DFT results

ordered KTa$_{0.5}$Nb$_{0.5}$O$_{3}$ [R3m, #160] / DFT-PBEsol (remark: doubtful: it includes the strain energy of another functional's geometry) / E$_{f}$: -2.66 eV/atom